Calculated properties

formula  case  method  remark  thermodynamic threshold (T = 0 K) [eV]
gas-phase dissociative ionization e⁻ + HNMe2 → NHMe + CH3⁺ + 2 e⁻  parent molecule: dimethylamine  CCSD(T)//ωB97X-D3(BJ)  -  13.22
gas-phase DEA reaction CrI₃ + e⁻ → CrI₂⁻ + I  -  r2SCAN-D4//ωB97X-D3(BJ)  not checked against measurements  -1.00